Simulation summary

[PBE] rock-salt CdS (Fm-3m), (110) surface, 9.5 Å film (remark: doubtful: it includes the strain energy of another functional's geometry): surface energy γ = 0.58 J/m²